Calculated properties

Formula & Symmetry & System & Theory & Result \\
\hline
IrRuTaZn & F$\bar{4}$3m & 193Ir nuclear gamma resonance (NGR) spectrum & r2SCAN meta-GGA & iridium isomer shift referenced to metallic iridium 0.26 mm/s; ΔE$_{Q}$(Ir) 0.00 mm/s \\
ordered RbCuSe$_{0.5}$S$_{0.5}$ & Amm2 & - & r²SCAN+rVV10 & mean atoms-in-molecules (AIM) charge on Rb 0.80 e; mean atoms-in-molecules (AIM) charge on Cu 0.20 e; mean atoms-in-molecules (AIM) charge on Se -0.97 e; mean atoms-in-molecules (AIM) charge on S -1.04 e \\
AgTe2Se4 & P-1 & - & r²SCAN+rVV10 & ρλ figure of merit along the worst transport axis 40.8 ×10⁻¹⁶ Ω m² \\
AgLaSn$_{2}$ & Cmcm & - & r2SCAN meta-GGA & absorption cross section per unit volume of a small sphere in water from 400 to 700 nm 16 μm²/μm³; absorption cross section per unit volume of a small sphere in water from 700 to 1350 nm 4.9 μm²/μm³ \\
AlGa$_{2}$O$_{6}$V & C2/c & - & r²SCAN+U shifted to the HSE06 gap & refractive index extrapolated to infinite wavelength 1.88; high-frequency dielectric constant 3.52; n at 589 nm 1.91; long-wavelength birefringence 0.070; double refraction for 589 nm light 0.076; V-number 42 \\
Ir$_{3}$La$_{2}$Ru & P6$_{3}$/mmc & - & r2SCAN meta-GGA & interband part of Im ε(ω) at a photon energy of 3 eV 21; interband part of Im ε(ω) at a photon energy of 5 eV 10 \\
As$_{3}$Tc$_{2}$ & P$\bar{1}$ & - & r2SCAN meta-GGA & DOS at E$_{F}$ 0.31 per eV per atom \\
Nb$_{2}$Ta$_{4}$Ti$_{5}$ & P$\bar{1}$ & - & r2SCAN meta-GGA & formation energy per atom 0.05 eV atom⁻¹ \\
Ga$_{2}$In$_{3}$Sr & Immm & - & r2SCAN meta-GGA & absorption cross section per unit volume of a small sphere in water from 400 to 700 nm 10 μm²/μm³; absorption cross section per unit volume of a small sphere in water from 700 to 1350 nm 4.0 μm²/μm³ \\
In$_{2}$Pd$_{8}$Zn & C2/m & - & r2SCAN meta-GGA & L* 81; CIE a* 1; CIE 1976 b* coordinate 4; chroma in the CIE L*a*b* colour space 4 \\
GaMn$_{3}$Ru$_{4}$ & Pmmm & - & r2SCAN meta-GGA & atomic volume 13.4 Å³/atom \\
PtO2 & P63mc & - & r²SCAN+rVV10 & effective mass of electrons 0.99 mₑ \\